First-principles data

Q: What does PBE0-D3(BJ)//ωB97X-D3(BJ) give for gaseous RuI3⁻ (quintet, anion of: ruthenium triiodide)?
A: The ΔE(quintet → triplet) excluding zero-point energy is 0.56 eV.